DFT results

Task: estimate the DFT (PBEsol) result for Nb2CAs MAX phase [P63/mmc].
Answer: density of states within about 0.4 eV of the Fermi energy 0.357 states/eV per atom